Compound & Space group & System & Theory & Remark & Result \\
\hline
trigonal Ga$_{4}$SeS$_{3}$ & No. 156 & +2.4% biaxial strain in the (0001) plane & PET-OMAD-S+D3(BJ) (machine-learned potential) & - & energy relative to the unstrained cell 9.868 meV/atom; mean in-plane stress, positive in tension 2.983 GPa \\
tetragonal SrAl$_{2}$TiO$_{6}$ & No. 123 & - & LDA & doubtful: it includes the strain energy of another functional's geometry & formation energy -3.16 eV/atom \\
LiLaMo2O8 & I-4 & at 2 GPa & GGA-PBE & doubtful & hole mass (harmonic mean over directions) 2.190 m_e \\
MnPd2 & Pnma & - & GGA-PBEsol & - & lattice constant a 5.397 Å; lattice constant b 3.930 Å; lattice constant c 8.041 Å; density 10.43 g/cm³; mean distance to the nearest neighbour 2.655 Å; shortest distance from Mn to its first shell of neighbours 2.646 Å \\